Computed values

Task: estimate the DFT (r2SCAN) result for LaHg₂(0001) surface (P6/mmm, #191).
Answer: work function Φ 2.7 eV

Q: What does DFT (r2SCAN) give for Sr₃Y₂Sb₄ (P-3m1, #164)?
A: The volume per atom is 38 A^3/atom.

Q: What does DFT (r2SCAN) give for the (011) surface of Cu2RhIrRe2S8 (P-1)?
A: The E_surf is 0.5 J m⁻².

Task: estimate the DFT (r2SCAN) result for La₃Ni₂₆ (P-3m1, #164).
Answer: shear modulus 70 GPa and Young's modulus E 184 GPa